- tetragonal In12Tl2Mg5Si5As4P20 in I-42m: DFT-r2SCAN calculated band gap 0.9 eV
- Li2Y14SnSi15 in Pmm2, no spin: DFT-r2SCAN calculated band gap 0.0 eV